elemental silicon, Co_Si center, charge 0, spin 1/2, about C3v symmetry, nucleus: Si with 4 Si at 2.36 to 2.38 Å, 5.92 Å from the atom with the most spin, mean of 6 alike / r2SCAN on HSE06 geometries (remark: not fully relaxed; may be spin-contaminated; the isotropic part lacks core polarization) / Si-29 contact hyperfine constant: 3.47 MHz / anisotropic part b of the silicon-29 hyperfine interaction (where A∥ = a + 2b): 1.32 MHz